First-principles data

1. As DB [one Al, one Ga, one In back-bonded] near the Al2O3/As-terminated In0.5Ga0.5As(001) interface, 1.0 Å into the In0.5Ga0.5As from interface 2, the lower As-terminated (001) face of In0.5Ga0.5As against Al2O3, total charge +1, reaction: As-H → bare As + H in a nearby bond: HISS (remark: one path at one site in one model; the bonds that change differ from those named; an end point may not be fully relaxed; the products have a lower arrangement; not checked against measurements) energy of the final state relative to the neutral passivated site alone and a hole at the valence edge of In0.5Ga0.5As 0.71 eV